Simulation summary

Compound & Space group & System & Theory & Remark & Result \\
\hline
beta-Ga2O3 & No. 12 & C_i defect, charge +1, spin 1/2, about C1 symmetry, nucleus: Ga with 6 O at 1.93 to 2.08 Å, 3.2 Å from the atom with the most spin & r2SCAN on HSE06 geometries & this charge is never the stable one & ⁶⁹Ga quadrupole coupling constant 18.4 MHz; net unpaired spin inside the atomic Voronoi polyhedron 0.014 electrons \\
wurtzite GaN & P63mc & As on N's site next to Cd on Ga's site, charge 0, spin 1/2, about Cs symmetry, nucleus: Ga with 3 N at 1.92 to 1.94 Å and 1 As at 2.28 Å, 2.28 Å from the atom with the most spin & HSE06 & - & ⁶⁹Ga quadrupole coupling constant 17.8 MHz; asymmetry of the EFG tensor 0.42; net unpaired spin inside the atomic Voronoi polyhedron 0.008 electrons; s-orbital spin population in the atom's PAW sphere -0.002 electrons; net p-electron spin within the atom's projector augmented-wave sphere -0.002 electrons; d-projected spin magnetization within the atom's PAW sphere 0.005 electrons \\